| Crystal | Space group | System | Functional | Remark | Result |
|---|---|---|---|---|---|
| AuNb₃ | P4/mmm, tetragonal | (110)-oriented surface, 11.9 Å film | optB88-vdW | - | E_vac − EF 4.2 eV |
| SnTiS₂Se₂ | P3̄m1, trigonal | neutral S-on-Sn antisite, 54-atom cell, from the pure elements | HSE06+D3(BJ) | doubtful: it includes the strain energy of another functional's geometry | energy of formation 2.5 eV |